Task: estimate the harmonic transition-state theory on RPBE//rev-vdW-DF2 result for N2H4* decomposition to 2 NH2* on the (321) surface of molybdenum already carrying 2.4 cyclopentadienyl (Cp) groups per square nanometer (cell cross-section 1.67 nm^2) (remark: the layer rearranges into a lower form than its reference; the layer has a lower arrangement that the search missed).
Answer: log10 of the reverse rate coefficient in s⁻¹ per surface site at 300 °C, for unit coverages of the reacting species -19.5

Q: What does RPBE//rev-vdW-DF2 give for Ir(PF3)4 adsorbed on the Ir(111) surface precovered with 5.0 × 10^14 O atoms/cm² (cell cross-section 1.61 nm^2) (remark: the same calculation in rev-vdW-DF2 missed its lab check on clean surfaces; a pose with a barely broken bond is lower; an adsorbed state may be short-lived)?
A: The formation energy (reference phases: Ir(s), HF(g), PH3(g), H2(g)) is -2.97 eV and the adsorption energy penalty vs. the clean surface (positive = weaker binding) is 1.35 eV.

Task: estimate the HSE06 result for the carbon-magnesium pair (C_O–Mg_Al) in α-Al2O3 (R-3c) (defect charge 0, electron spin 1/2, point symmetry ~C1).
Answer: total net spin on aluminum atoms 0.07 electrons, total net spin on carbon atoms 0.70 electrons, total net spin on magnesium atoms 0.03 electrons and total net spin on oxygen atoms 0.20 electrons

Q: What does rev-vdW-DF2//r2SCAN+rVV10 give for the reaction O-H* + ZnEt2 → O-ZnEt* + C2H6 (first ligand exchange) on hydroxylated wurtzite ZnO(10-10), with 3.0 terminal OH, 3.0 bridging OH and 3.0 H2O per nm² (1.34 nm² cell) (remark: r2SCAN+rVV10 missed its lab check on barriers)?
A: The barrier height referenced to the adsorbed state is 0.57 eV, the apparent barrier referenced to separated reactants is 0.01 eV, the reverse reaction barrier relative to the adsorbed product state is 1.51 eV and the Ea,overall incl. desorption (largest energy increase from any state to a later one) is 0.57 eV.

Q: What does r2SCAN+rVV10//rev-vdW-DF2 give for H transfer to the surface (NH3* → NH2* + H*) on the Si-terminated NbSi2(10-12) slab with a preadsorbed N layer of 5.9 atoms nm⁻² (cell cross-section 1.53 nm^2) (remark: the same calculation in rev-vdW-DF2 missed its lab check on clean surfaces' barriers; the layer has a lower arrangement that the search missed; the surface itself rearranges; counts from the reactant's rearranged layer; the top may be too high, as its layer is in a higher form than the reactant's)?
A: The change in transition-state energy from the clean surface, with both energies relative to the gas is -0.22 eV.

Task: estimate the r2SCAN+rVV10 result for a surface N atom (bonded to 2 Si, and to Si of the adsorbate; 0.2 Å below the adsorbate-free surface's top heavy atom) beside reacted SiH3(NiPr2) (split into C6H14NSi (on N and Si), H (on Si) and 2 × H (on N)) on pristine (0001) facet of β-phase Si3N4 (at a coverage of 0.67/nm²) (remark: the surface is metastable, as it has a lower form; other products may be lower).
Answer: distance from N to its nearest bonded Si neighbour 1.74 Å, maximum N–Si bond length 1.75 Å and substrate–adsorbate bond distance d(N–Si) 1.78 Å

Q: What does r2SCAN on r2SCAN+rVV10 geometries give for a surface N atom (bonded to H and 3 Ti, and to Hf of the adsorbate; donating an H bond to Br; 0.1 Å above the adsorbate-free surface's top heavy atom; one of 3 alike) beside intact adsorbed HfBr4 on TiN(111), with a full layer of NH in the places of the next N (coverage 1.08 per nm²) (remark: an idealized termination)?
A: The initial-state Bader charge of N (no core hole) is -1.60 e and the final-state Bader charge of N, including the core-hole charge is -1.42 e.

Task: estimate the r2SCAN+rVV10 result for the reaction W(CO)6 → W(CO)5* + CO (neutral ligand's displacement) on hydroxylated monoclinic HfO2(-111) with 2.3×10¹⁴ cm⁻² terminal and 2.3×10¹⁴ cm⁻² bridging OH groups (periodic surface cell, 1.31 nm²).
Answer: ZPE(TS) − ZPE(separated reactants) -0.01 eV and ΔE_ZPE of the overall reaction, from separated reactants to separated products -0.06 eV